Calculated properties

Formula & Symmetry & Functional & Average volume per atom [A^3/atom] \\
\hline
NiMnCo2B2 & Fmm2 & HSE06 hybrid DFT & 9.2 \\
GaCdSbTe & R3m & DFT (PBEsol) & 31.3 \\
Sc3LuN4 & P4/mmm & DFT-LDA & 11.3 \\
Na2HgBr2Cl2 & Cmmm & BEEF-vdW & 28.4 \\